Simulation summary

We ran r2SCAN+rVV10 on H-capped 4H-SiC(000-1) with 6.1 H per nm² swapped for Br (one H on every top C before exchange) (0.98 nm² surface cell) (remark: from a provisional projection; on the hexagonally stacked one of this polytype's two terraces) and found that its average Br–C ICOHP of added Br bonded to 1 C is -5.82 eV and its mean bromine–carbon bond order (ICOBI) for added bromine bound to 1 C is 0.92.